Sr2ZrTiO6 [I4/m], (100) surface, 11.2 Å film by DFT-PBEsol => electron affinity 3.18 eV
rhombohedral ScBi2AlO6 [#146], Cd_{Bi} center (site 1 of 2), doped with 25% cadmium by DFT-PBEsol => a-axis lattice constant 5.483 angstrom, average nearest-neighbor distance at the 6-coordinate dopant site 2.383 angstrom, per-atom volume change ΔV/V0 -2.637 %
trigonal In2BAs3 [#156], Ge_{B} center, ε_biaxial = +3%, strain plane (0001) in the ordered-cell basis, doping level 1/4 by SevenNet-0 (machine-learned potential) (remark: doubtful: the cells may differ in a second way, such as a distortion that only some of them made, so their differences needn't come from the stated change) => substitution energy E_sub -2.78 eV
zinc-blende InSb (110) surface, 7.0 Å thick film by HSEsol => ionization potential (IP) 5.04 eV; vs observed: ionisation energy 4.77 eV (single crystal, (110) face, 300 K, p-type, 5e14 cm-3, photoelectric emission)
MgCdCl4, neutral Mg vacancy in a sheet, 24-atom cell by DFT-PBEsol => electron affinity 7.92 eV
cubic Zr2AuSe4 [#227] by DFT-PBE (remark: doubtful) => density of states within about 0.4 eV of the Fermi energy 0.403 states/eV per atom
Cs6InAs3 [P21/m], (010) surface, 12.9 Å film by DFT-PBE => calculated minimum direct energy gap 0.250 eV
Ru2Al3 [I4/mmm] by DFT-PBEsol => formation energy -0.67 eV per atom